First-principles data

InGd3O6 (R-3) was studied in DFT-r2SCAN, where its formation energy equals -3.2 eV/atom.
Within DFT-r2SCAN, Ba3NaSbO6 (R-3c) is found to have a formation energy of -2.5 eV/atom.
cerium zirconate pyrochlore was studied in r2SCAN+U, where its formation energy equals -3.9 eV/atom.
Within DFT-r2SCAN, NaAuF4 (I4/mcm) is found to have a formation energy of -1.9 eV/atom.